* Immm RbO(001) on Fm-3m GeTe(110): r2SCAN+rVV10 with HSE06 band edges VBM of RbO relative to GeTe -0.45 eV, CBM of RbO relative to GeTe 2.77 eV